First-principles data

Formula & System & Functional & Remark & Result \\
\hline
aqueous GeH$_{3}$-H + H2O reaction (Ge–H cleavage assisted by H$_{3}$PO$_{4}$) & direct reaction in 1 M etchant without forming an adduct, 3 extra explicit solvent waters & PBE0-D3(BJ)/SMD//B3LYP-D4 & this method missed its lab check; ωB97M-V's barriers for Ge and SiGe are far above those from measured etch rates & Gibbs free energy barrier at 25 °C (largest rise from the reactants or any preceding minimum) 155.1 kJ/mol; per-bond log10 TST rate (rate in s⁻¹) for 1 M etchant at T = 25 °C -14.4 \\
w-aluminum nitride & substitutional C impurity at the N site paired with a substitutional Sc impurity at the Al site, charge +3, atom: Al with 4 N at 1.81 to 2.34 Å and 1 C at 2.00 Å, 2.0 Å from the defect & PBEsol ΔSCF on r2SCAN geometries & such values missed their lab check, which had only other elements; an unsure alignment & Al 2p core-level shift (CLS) referenced to the ideal bulk crystal 1.51 eV \\
cyclo[C(O)CCH$_{2}$CH$_{2}$CHCCH$_{2}$CH$_{2}$]* on Pt(111) & - & RPBE//rev-vdW-DF2 & the same calculation in rev-vdW-DF2 missed its lab check & formation energy relative to H$_{2}$O(g), CH$_{4}$(g) and H$_{2}$(g) 11.11 eV \\
the aqueous cleavage of the Si-O bond of SiF-O at a corner of the prism Si6O9, on the edge between its two triangles, whose other corners bear H (a cluster model of SiO2) by HF2⁻ & 3 further explicit waters, etchant at 1 mol/L, associative path & r2SCAN-D4/SMD//B3LYP-D4 & this method missed its lab check & TS4 Gibbs energy ΔG referenced to the separate reactants at 25 °C (Si–O bond rupture) -1.2 kJ/mol; Gibbs free energy of the product complex relative to the separated reactants at 25 °C -29.6 kJ/mol \\